According to r²SCAN on an unrelaxed geometry taken from a crystal, gaseous Ti(C12H24N3)2Cl2 (C12H24N3 has SMILES CC(C)N=C([N-]C(C)C)N1CCCCC1) (from the crystal with space group P-1, 2 formula units per primitive cell) has an energy of the S = 1 state relative to the S = 0 state of 225 kJ/mol.
At the rev-vdW-DF2//r²SCAN+rVV10 level, the reaction Ta(NMe2)5 → Ta(NMe2)4* + NMe2* (Ta(NMe2)5 = pentakis(dimethylamido)tantalum) at a full inhibitor layer of acetic acid (bound by AcOH → C2H3O2* + ½ H2; 6.7 per nm²) on bare Cu(111) slab (1.48 nm² cell) (remark: not checked against measurements; a product has no bond to the surface, and might desorb; a surface atom is drawn up, over an unknown barrier; the inhibitors move aside, over an unknown barrier) shows an E(adsorbed products) − E(separated reactants) of 1.72 eV.
According to LAK on r²SCAN geometries, an O atom (bonded to 2 In and 2 Zn; 3.07 Å from the defect) at an O vacancy (charge +2; the missing O was bonded to 2 In and 2 Zn; nearest metals In at 2.1 Å, Zn at 2.6 Å, Zn at 2.6 Å, In at 2.7 Å and Zn at 3.2 Å) in non-crystalline In-Zn oxide of metal composition In:Zn = 1:3 (remark: such values missed their lab check; a learned potential made the glass; includes a lasting rearrangement of the glass) has a ¹⁷O quadrupole coupling constant (C_Q) of 1.08 MHz.
According to rev-vdW-DF2, NH-covered Co(0001) (0.85 nm² cell) (remark: not checked against measurements) has an E_form per adsorbate (mean, 1.2 nm⁻², reference states NH3(g), H2(g)) of -0.36 eV, an E_form per adsorbate (mean, 4.7 nm⁻², reference states NH3(g), H2(g)) of -0.34 eV, an E_form per adsorbate (mean, 7.1 nm⁻², reference states NH3(g), H2(g)) of -0.28 eV, an E_form per adsorbate (mean, 9.4 nm⁻², reference states NH3(g), H2(g)) of -0.23 eV, an E_form per adsorbate (mean, 11.8 nm⁻², reference states NH3(g), H2(g)) of 0.01 eV and an E_form per adsorbate (mean, 14.1 nm⁻², reference states NH3(g), H2(g)) of 0.17 eV.
At the ωB97M-V/C-PCM//B3LYP-D4 level, the aqueous cleavage of the Si-Si bond of Si(SiH3)(OH)2-SiH3 (a cluster model of silicon) by water (3 further explicit waters, in pure water, direct path with no adduct) (remark: this method missed its lab check; the change with temperature is unreliable) shows a lg(k/s⁻¹) per bond from Eyring theory in pure H2O at 80 °C of -2.4 and a lg(k/s⁻¹) per bond from Eyring theory in pure H2O at 160 °C of -1.2.
According to r²SCAN+rVV10//rev-vdW-DF2, surface-bound Rh(CF3C(O)CC(CF3)O) on rhodium (211) (remark: the same calculation in rev-vdW-DF2 missed its lab check; the slab's lower magnetic state isn't used) has a formation energy relative to Rh(s), H2O(g), CH4(g), HF(g) and H2(g) of 9.43 eV.
According to ωB97M-V//ωB97X-D3(BJ), the gas-phase dissociation ReO2Me⁻ → Re(O)Me⁻ + O (remark: not checked against measurements; a ground state's spin is unsure) has a fragmentation energy at 0 K of 7.77 eV.
At the r²SCAN+rVV10 level, NH on α-cristobalite SiO2(101) with 4.9 single silanols per nm² (coverage 0.61 per nm², intact) (remark: at best metastable, as a reacted form is lower in r2SCAN+rVV10) shows an adsorption-induced deformation energy of the surface of 0.10 eV, an E(adsorbate in adsorbed geometry) − E(relaxed free adsorbate) of 0.00 eV, an interaction energy of the deformed adsorbate and surface of -0.46 eV, a nonlocal dispersion contribution to the adsorption energy of -0.06 eV, a change in zero-point energy upon adsorption of 0.07 eV and a highest harmonic vibrational frequency of the adsorbate of 3277 1/cm.